Compound; System; Method; Remark; Infrared intensity (per cell, field normal to the surface) [km/mol]
α-cristobalite SiO2(101) with 4.9 single silanols per nm²; "band of the Si-O stretch of OH bonded to Si (mixed with the bend of OH bonded to Si; motion of the slab's own bonds; the lower in wavenumber of 2 such; 2 modes per cell) at the reacting site before the step O-H* + Ir(MeCp)(chd) → O-Ir(chd)* + MeCpH (chd = 1,3-cyclohexadiene), 1.6 nm² cell"; r2SCAN+rVV10; not checked against measurements; 230